Simulation summary

## AgCu3O2 in P2
HSE12 results
theoretical smallest direct gap: 2.145 eV

## LuInW2O8 in P-3m1
HSE06 results
theoretical smallest direct gap: 5.270 eV

## B4 MgSe, ε_biax = +1% in the (0001) plane
r2SCAN+D3(BJ)-ATM results
theoretical smallest direct gap: 3.288 eV
expt.: unstrained MgSe (zinc blende, F-43m): band gap 4.05 eV (300 K)

## orthorhombic AlN4Sc2Y in Cmmm, ε_biax = +1.2% in the (010) plane
rSCAN results
theoretical smallest direct gap: 0.624 eV

## KRhTe2 in P-3m1
rev-vdW-DF2 results
theoretical smallest direct gap: 0.802 eV

## orthorhombic Ca2O4Sn in Pbam
r2SCAN+rVV10 results
theoretical smallest direct gap: 3.511 eV
expt.: band gap 5.05 eV

## tetragonal H2K2Pd in I4/mmm
TM results
theoretical smallest direct gap: 1.122 eV

## rhombohedral PbS2 in R-3m, in the unit cell of SnS2
rVV10 results
remark: doubtful: the gap is so narrow that the bands may be crossed or inverted
theoretical smallest direct gap: 0.280 eV